Calculated properties

AgAlI4 (P-42c) was studied in hybrid DFT (HSE06), where its computed minimum direct band gap equals 4.02 eV.
KCuZrTeSe2 (Pnma) was studied in hybrid DFT (HSE06), where its computed minimum direct band gap equals 0.48 eV and its bandgap calculated with spin–orbit coupling (SOC) equals 0.43 eV.